Computed values

BEEF-vdW on rev-vdW-DF2 geometries gives an ordered monolayer of the sulfonic acid C10H5F17O3S (R-SO3H → RSO3* + H*, R = 1H,1H,2H,2H-perfluorodecyl, H* on a surface anion) on (001) face of bare monoclinic HfO₂ (remark: not checked against measurements; the surface may rebuild to a lower form; a small difference, which magnifies errors; at one density or more, includes a rearrangement of the surface) a reaction energy per added molecule (on going from 1.90 to 2.53 per nm², negative if favourable) of -2.9 eV and a reaction energy per added molecule (on going from 2.53 to 3.79 per nm², negative if favourable) of -2.7 eV. r2SCAN meta-GGA gives GaSb (F-43m) with Sn on 3.12% of the Ga sites (5.5×10²⁰ cm⁻³) (periodic array of neutral dopants, at the undoped r2SCAN+rVV10 lattice, no spin-orbit coupling) (remark: not checked against measurements) a shift of the valence band edge on doping (aligned at the host's cores) of -0.040 eV, a spectral weight kept by the valence band edge of 99 %, a share of the valence band edge on Sn of 0.8 %, a shift of the conduction band edge on doping (aligned at the host's cores) of -0.046 eV, a spectral weight kept by the conduction band edge of 99 % and a share of the conduction band edge on Sn of 5.0 %. rev-vdW-DF2 predicts that the reaction CH2CHCHCH2* → CH2CHCCH2* + H* on Rh(211) precovered with 5.6 O per nm² (1.07 nm² cell) (remark: this method missed its lab check on clean surfaces' barriers; the layer rearranges into a higher form than its reference, and a lower one may exist; the search may have missed a lower arrangement of the layer) has an activation barrier from the adsorbed reactant of 1.13 eV, a reverse activation barrier from the separately adsorbed products of 0.60 eV and an energy of the transition state less that on the clean surface, both relative to the gas of 0.80 eV. HSE06 hybrid DFT gives Zr on Al's site next to a vacancy of N in wurtzite AlN in P63mc (charge +1, spin 1/2, about Cs symmetry) a net spin on all the Al atoms of 0.33 electrons, a net spin on all the N atoms of 0.21 electrons and a net spin on all the Zr atoms of 0.46 electrons. r2SCAN meta-GGA gives an O atom (bonded to 3 In at 2.12 to 2.27 Å) in indium zinc oxide (amorphous, 5 In per 1 Zn) (defect-free, melt-quenched sample 4) (remark: such values missed their lab check; a learned potential made the glass) a quadrupole coupling C_Q of ¹⁷O of 4.72 MHz and a field-gradient asymmetry η of 0.40. PBEsol on r2SCAN+rVV10 geometries predicts that a substrate-free ZrO₂ film with a thickness of 8 cation layers, cut parallel to the (101) plane of the polar Pca21 crystal (c as the polar axis, 2 O removed from each side per 37 Å² cell, 2 F added for every O removed) (remark: not checked against measurements; includes the effect of the field from its faces' net charge; the bare film is only metastable; it may have no barrier to the lower form; only metastable) has an energy change from the bare film (per O replaced by 2 F, taking up HF and giving off H2O, negative if favorable) of -2.302 eV. r2SCAN on r2SCAN+rVV10 geometries gives a surface Si atom (bonded to 3 Ni and Si, and to Si of the adsorbate; 0.5 Å above the adsorbate-free surface's top heavy atom) beside intact adsorbed SiH2 on clean (010) face of orthorhombic NiSi (Pnma, shortest axis b) (surface coverage 0.89 nm⁻²) (remark: the thin slab distorts; the surface is metastable, as it has a lower form; at best metastable, as a reacted form is lower; a bond of the surface opens) a Bader charge of Si (ground state) of 0.09 e and a Bader charge of Si (with the core hole, counting its charge) of -0.82 e. r2SCAN+rVV10 gives individual V atom on a free-standing 1H-WSe₂ monolayer in which O occupies one Se site of the upper Se plane (landing site when arriving from above) a Bader charge of V of 0.79 e, a Hirshfeld moment of V of 3.58 μB, a net spin moment of 5 μB, a shortest V-O distance of 2.00 Å, a shortest V-Se distance of 2.62 Å and a shortest V-W distance of 2.92 Å. rev-vdW-DF2 predicts that the reaction ScCp3* + H* → ScCp2* + CpH* on Al/Sc-terminated Al3Sc(111) precovered with 6.9 H per nm² (A = 2.03 nm²) (remark: this method missed its lab check on clean surfaces' barriers; the surface itself rearranges; the search may have missed a lower arrangement of the layer; a lower path, on which other bonds change too, may exist; only an estimate, as no saddle converged) has an activation barrier from the separately adsorbed reactants of 2.01 eV. PBEsol on HSE06 geometries predicts that the fluorine-silicon pair (F_C–Si_C) in 4H-SiC in #186 (4H polytype, charge 0, spin 1/2, on the quasi-cubic site of C and the quasi-cubic site of C, about C1 symmetry, nucleus: C with 4 Si at 1.86 to 1.91 Å, 1.86 Å from the atom with the most spin) has an isotropic ¹³C hyperfine coupling a of 38.1 MHz, an axial ¹³C hyperfine coupling b (A∥ = a + 2b) of 3.81 MHz and a net spin on the atom (in its Voronoi cell) of 0.059 electrons. a mean-field microkinetic model on RPBE//rev-vdW-DF2 (worse than guessing on published processes) gives thermal ALD of TiAl on Al-terminated γ-TiAl(110) from TiCpCl3, then Al(CH3CH(CH2)CH3)3 (doses: 10 Pa for 2 s then 100 Pa for 10 s, with 5 s purges) (remark: this model missed its lab check; the model has no sink for the precursor's carbon, so any that stays limits growth; saturation is unsure, as dense layers rebuild the surface; no growth of TiAl; that may be false, as this functional puts deposition too far uphill) a net Al growth per cycle (100 °C) of 0.00 atoms/nm² and a net Ti growth per cycle (100 °C) of 0.00 atoms/nm². optB88-vdW on rev-vdW-DF2 geometries predicts that an ordered monolayer of the alcohol C18H38O (R-OH → RO* + ½ H2, R = octadecyl) on bare Ta(110) substrate (coverage 5.21 molecules nm⁻², 2 per surface cell) (remark: this kind of calculation missed its lab check; such changes were mostly too negative; noisy by about 0.05 eV) has a change in work function on coating of -2.51 eV. ωB97M-V/SMD//B3LYP-D4 gives the aqueous cleavage of the Si-Si bond of Si(OH)3-Si(SiH3)3 (a cluster model of silicon) by OH⁻ (3 further explicit waters, etchant at 1 mol/L, associative path) (remark: this method missed its lab check) a gas-phase electronic part of the Gibbs energy barrier at 25 °C of 45.3 kJ/mol, a continuum solvation part of the Gibbs energy barrier at 25 °C of 12.1 kJ/mol, a zero-point part of the Gibbs energy barrier at 25 °C of -3.9 kJ/mol, a thermal enthalpy part of the Gibbs energy barrier at 25 °C of -1.0 kJ/mol and an entropic (-TΔS) part of the Gibbs energy barrier at 25 °C of 1.6 kJ/mol. DD-r2SCAN gives a substitutional iron impurity at the hafnium site (Fe_Hf) in ordered Hf₀.₅Zr₀.₅O₂ in #7 (total spin moment of 5 μB in the -1 charge state and 4 μB in the -2 charge state) (remark: such values missed their lab check) a vertical emission energy if radiative (electron capture at charge -1) of 1.45 eV and a vertical photoionization energy (electron release from charge -2) of 3.47 eV. ωB97M-V//r2SCAN+rVV10 gives the reaction Hf* + 4 F* + 2 H(Me2amd)(g) → Hf vacancy + HfF2(Me2amd)2(g) + 2 HF(g) (Me2amd = N,N'-dimethylacetamidinate) at a top Hf atom (originally bonded to 6 F) on HfF₄ (1̄11) surface (cell area 1.78 nm²) (remark: r2SCAN+rVV10 missed its lab check on which materials etch) an overall reaction energy per atom removed of 3.47 eV. BEEF-vdW on rev-vdW-DF2 geometries gives an ordered monolayer of the carboxylic acid C12H24O3 (R-COOH → RCOO* + ½ H2, R = 11-hydroxyundecyl) on bare NiAl(110) (remark: not checked against measurements; a small difference, which magnifies errors) a reaction energy per added molecule (on going from 3.46 to 4.33 per nm², negative if favourable) of -2.3 eV. rev-vdW-DF2 gives Ir in place of one Ti atom 4.0 Å below the Al-terminated Al3Ti(110) surface a height of Ir above the clean surface's top atoms of -4.09 Å, a displacement of Ir from the lattice site of 0.06 Å, a distance from Ir to the nearest Al of 2.61 Å, a Bader charge of Ir of -2.97 e and a largest displacement of a host atom of 0.09 Å. r2SCAN on HSE06 geometries predicts that the titanium-vacancy pair (Ti_Hf–Vac_O) in zircon-type HfSiO₄ (charge +1, spin 1/2, about Cs symmetry, nucleus: Ti with 7 O at 2.02 to 2.50 Å, part of the defect and with the most spin) (remark: transition-metal guests' couplings missed their lab check; the orbital term is left out, and may be large; in a test radical the isotropic part was over 25% off the all-electron value) has an axial ⁴⁷Ti hyperfine coupling b (A∥ = a + 2b) of 15.2 MHz. RPBE on r2SCAN geometries gives a tantalum substitutional (Ta_Hf) in Hf in #194 (remark: not checked against measurements) a solution energy (against bulk Ta) of 0.59 eV. rev-vdW-DF2 gives SiH₄ on Mo(321) with 6.3 preadsorbed I atoms per nm² (A = 1.11 nm²) (remark: an adsorbed state may be short-lived; it may split as it lands) a shortest bond from adsorbate Si to surface Mo of 2.48 Å, a shortest bond from adsorbate H to surface Mo of 1.88 Å and a longest Si-H bond length within the adsorbate of 1.88 Å. HSE06 hybrid DFT predicts that a substitutional silver impurity at the molybdenum site (Ag_Mo) in 2H-MoTe₂ (remark: this charge state isn't settled) has a distance from the Ag atom to its nearest neighbour, Te (charge +1) of 2.75 Å, a displacement of the Ag atom from the lattice site (charge +1) of 0.01 Å, a distance from the Ag atom to its nearest neighbour, Te (charge 0) of 2.67 Å, a displacement of the Ag atom from the lattice site (charge 0) of 0.54 Å, a distance from the Ag atom to its nearest neighbour, Te (charge -1) of 2.66 Å and a displacement of the Ag atom from the lattice site (charge -1) of 0.55 Å. DFT (PBEsol) gives a 2-atom Au nanocluster on a single-layer 1T-PtSe₂ nanosheet (adsorption only, no surface reaction) (remark: the same calculation in r2SCAN+rVV10 missed its lab check) an energy of the heaped or upright form less the flat-lying form of 0.11 eV. rev-vdW-DF2 predicts that AlH3(N(CH3)3) adsorbed on Al-terminated θ-CuAl2(001) precovered with 0.5 iPr-amd per nm² (1.83 nm² cell, iPr-amd: N,N'-diisopropylacetamidinate) has a net Bader charge on the adsorbate of -0.73 e, a work function change on adsorption of -0.64 eV and a highest harmonic wavenumber of the adsorbate of 3043 cm-1. rev-vdW-DF2 predicts that an ordered monolayer of the phosphonic acid C6H6F9O3P (R-PO(OH)2 → RPO3H* + ½ H2, R = 1H,1H,2H,2H-perfluorohexyl) on bare Al(111) substrate (coverage 3.63 molecules nm⁻², 1 per surface cell) (remark: this kind of calculation missed its lab check; such changes were mostly too negative; a thicker slab binds a little more weakly) has a change in work function on coating of -0.05 eV.